Computed values

baddeleyite-type HfO2, niobium-on-hafnium substitution, charge -1, spin 1, about C1 symmetry, nucleus: Nb with 7 O at 2.11 to 2.28 Å, part of the defect and with the most spin by DD-PBE0 on HSE06 geometries (remark: not checked against measurements) => ⁹³Nb quadrupole coupling constant e²Qq/h 44.4 MHz